DFT results

| Crystal | Functional | Reaction enthalpy at 298 K [eV] |
|---|---|---|
| MoO₂I₂ (g) + 3 CH₃CH(CH₃)OH (g) = Mo (s) + 3 CH₃C(CH₃)O (g) + 2 H₂O (g) + 2 HI (g) | CCSD(T) with measured sublimation enthalpies | 1.33 |